{"compound": "tetragonal Rh₂Ni₃Al₁₀", "space_group": "P4/mmm, tetragonal", "system": "+1.5% equibiaxial strain in (001)", "method": "GGA-PBEsol", "calculated bandgap energy [eV]": 0.00}
{"compound": "monoclinic Cd₂SnSiN₄", "space_group": "Pc, monoclinic", "system": "+3% [010]/[001] shear strain", "method": "WC", "calculated bandgap energy [eV]": 0.58}
{"compound": "trigonal CuInI₄", "space_group": "P3̄m1, trigonal", "method": "r²SCAN", "calculated bandgap energy [eV]": 0.00}
{"compound": "monoclinic NbZr₃Si₂Ge₂", "space_group": "Pm, monoclinic", "method": "LAK", "calculated bandgap energy [eV]": 0.00}
{"compound": "tetragonal ordered W₀.₅Mo₀.₅O₃", "space_group": "P4mm, tetragonal", "method": "HSE06@PBE", "calculated bandgap energy [eV]": 1.78}
{"compound": "trigonal ordered In₀.₂₅Ga₀.₇₅Te", "space_group": "P3m1, trigonal", "system": "+2% [11̄00] uniaxial strain", "method": "LDA", "calculated bandgap energy [eV]": 0.00}
{"compound": "SnTe₅", "system": "freestanding sheet", "method": "GGA-PBEsol", "calculated bandgap energy [eV]": 0.00}
{"compound": "trigonal ordered In₀.₂₅Ga₀.₇₅S", "space_group": "P3m1, trigonal", "method": "HSE06@PBE", "calculated bandgap energy [eV]": 2.02}